Simulation summary

Task: estimate the DFT (r2SCAN) result for a neutral Sb-site vacancy (site 7 of 7) in Zr₄GeSb₇ [#6] (24 atoms per supercell).
Answer: density of states within about 0.4 eV of the Fermi level 0.350 states/eV per atom

Q: What does DFT-PBE give for a neutral Ba-site vacancy in Ba₃N [#162] (24 atoms per supercell)?
A: The density of states within about 0.4 eV of the Fermi level is 0.825 states/eV per atom.

Q: What does vdW-DF2 give for Pt₂ZrSe₃Te₃ [#8]?
A: The density of states within about 0.4 eV of the Fermi level is 0.259 states/eV per atom.

Q: What does AM05 give for ZnFe7 [R-3m] (close pair)?
A: The density of states within about 0.4 eV of the Fermi level is 0.959 states/eV per atom, the spin polarisation near the Fermi level is -16.72 %, the net spin moment of the cell is 33.35 μB and the largest spin moment on one atom is 2.418 μB.

Q: What does DFT-PBE give for Sb substituting for Ge (site 1 of 5) in SnGe [Cm] (1 in 15)?
A: The density of states within about 0.4 eV of the Fermi level is 0.202 states/eV per atom.

Task: estimate the DFT-PBE result for a neutral Sn-site vacancy in BiSn [#44] (32-atom supercell at +2.4% (100) epitaxial strain).
Answer: density of states within about 0.4 eV of the Fermi level 0.534 states/eV per atom

Q: What does DFT-PBEsol give for Si4GeC3 [P1]?
A: The density of states within about 0.4 eV of the Fermi level is 0.139 states/eV per atom.

Q: What does DFT (r2SCAN) give for ordered Zr₀.₅Ti₀.₅Si₂ [#6]?
A: The density of states within about 0.4 eV of the Fermi level is 0.245 states/eV per atom.